At the r2SCAN molecular dynamics level, a lattice Si atom given an initial recoil energy in silicon nitride (Si3N4) (β-Si3N4 crystal structure, CN = 4 (N), 182-atom box at 0 K, [0.23 0.03 -0.26 1] recoil, 60° from a direct hit on a bonded neighbour, N atom 3.4 Å downrange at a lateral offset of 1.2 Å, single run with E_PKA = 35.7 eV) shows a recoil atom displacement after 38.14 fs of 3.40 Å, a recoil atom displacement after 55.08 fs of 3.75 Å, a recoil atom displacement after 83.48 fs of 3.95 Å, a recoil atom displacement after 124.28 fs of 3.85 Å, a recoil atom displacement after 186.68 fs of 3.43 Å and a recoil atom displacement after 275.79 fs of 3.68 Å.

At the r2SCAN molecular dynamics level, a lattice Ge atom given an initial recoil energy in germanium (Ge) [Fd-3m] (PKA bonded to 4 Ge, 144-atom supercell, T = 0 K, recoil about 3° off [111] and 3° from the direction to a bonded neighbor, impact parameter 0.1 Å with the Ge atom 2.5 Å ahead, single trajectory at a PKA energy of 11.9 eV) shows a recoil atom displacement after 7.06 fs of 0.39 Å, a recoil atom displacement after 9.18 fs of 0.50 Å, a recoil atom displacement after 13.87 fs of 0.72 Å, a recoil atom displacement after 20.29 fs of 0.90 Å, a recoil atom displacement after 26.59 fs of 0.94 Å and a recoil atom displacement after 41.08 fs of 0.84 Å.

At the r2SCAN molecular dynamics level, a recoiling As atom in GaAs [F-43m] (bonded to 4 Ga, 144-atom cell at 0 K, kicked along [-0.08 -1 -0.75], 33° from pointing at a bonded neighbour, on a line that passes 0.6 Å from the As atom 4.0 Å ahead, one trajectory after a recoil of 24.8 eV) shows a recoil atom displacement after 5.55 fs of 0.44 Å, a recoil atom displacement after 8.46 fs of 0.66 Å, a recoil atom displacement after 13.12 fs of 0.99 Å, a recoil atom displacement after 18.35 fs of 1.32 Å, a recoil atom displacement after 27.89 fs of 1.84 Å and a recoil atom displacement after 40.5 fs of 2.45 Å.

At the r2SCAN molecular dynamics level, a recoiling Si atom in SiGe [F-43m] (bonded to 4 Ge, 144-atom cell at 0 K, kicked about 3° off [110], 38° from pointing at a bonded neighbour, on a line that passes 0.2 Å from the Si atom 3.9 Å ahead, one trajectory after a recoil of 20.6 eV) shows a recoil atom displacement after 415.71 fs of 6.81 Å, a recoil atom displacement after 619.42 fs of 7.04 Å and a recoil atom displacement after 932.42 fs of 7.26 Å.

According to r2SCAN molecular dynamics, a lattice Si atom given an initial recoil energy in silicon (Si) [Fd-3m] (single 17.2 eV recoil along [1 0.31 -0.38] in a 144-atom cell at 0 K, 4-fold Si coordination, launched 56° from the vector to a bonded neighbour, initial line of flight passing 0.2 Å from the Si atom 4.5 Å ahead) has a recoil atom displacement after 4.17 fs of 0.45 Å, a recoil atom displacement after 5.24 fs of 0.56 Å, a recoil atom displacement after 7.44 fs of 0.78 Å, a recoil atom displacement after 10.91 fs of 1.12 Å, a recoil atom displacement after 17.07 fs of 1.67 Å and a recoil atom displacement after 25.06 fs of 2.34 Å.

At the r2SCAN molecular dynamics level, a lattice Si atom given an initial recoil energy in silicon carbide (SiC) [P63mc] (single 51.4 eV recoil event, 4H structure, one of the nonequivalent lattice sites, 4-fold coordinated by C, 192-atom simulation cell, T = 0 K, initial velocity along [0.83 -1 0.17 -0.06] at 51° to a nearest-neighbor direction, aimed 0.6 Å wide of the C atom 3.6 Å ahead) shows a recoil atom displacement after 3.6 fs of 0.67 Å, a recoil atom displacement after 4.82 fs of 0.88 Å, a recoil atom displacement after 7.34 fs of 1.31 Å, a recoil atom displacement after 11.4 fs of 1.93 Å, a recoil atom displacement after 16.18 fs of 2.46 Å and a recoil atom displacement after 24.53 fs of 2.79 Å.

According to r2SCAN molecular dynamics, a lattice N atom given an initial recoil energy in aluminum nitride (AlN) [P63mc] (wurtzite lattice, 4 Al nearest neighbours, simulation cell of 192 atoms at 0 K, initial velocity at roughly 3° to [10-10] and 59° to the direction towards a bonded neighbour, along a line passing 0.5 Å from the Al atom 3.6 Å in front, a single 15.7 eV recoil event) has a recoil atom displacement after 27.25 fs of 2.40 Å, a recoil atom displacement after 39.06 fs of 2.57 Å, a recoil atom displacement after 58.83 fs of 2.49 Å, a recoil atom displacement after 88.91 fs of 2.79 Å, a recoil atom displacement after 132.01 fs of 3.06 Å and a recoil atom displacement after 196.1 fs of 2.99 Å.

At the r2SCAN molecular dynamics level, a lattice Hf atom given an initial recoil energy in hafnium oxide (HfO2) (monoclinic baddeleyite structure, axes a < b < c, β = 99°, bonded to 7 O, 192-atom cell at 0 K, kicked along [1 0.27 -0.19], 39° from pointing at a bonded neighbour, on a line that passes 0.9 Å from the O atom 4.3 Å ahead, one trajectory after a recoil of 11.9 eV) (remark: may be off, as a trajectory didn't conserve energy well) shows a recoil atom displacement after 8.04 fs of 0.28 Å, a recoil atom displacement after 14.78 fs of 0.50 Å, a recoil atom displacement after 18.45 fs of 0.61 Å, a recoil atom displacement after 29.7 fs of 0.90 Å, a recoil atom displacement after 40.95 fs of 1.12 Å and a recoil atom displacement after 63.45 fs of 1.40 Å.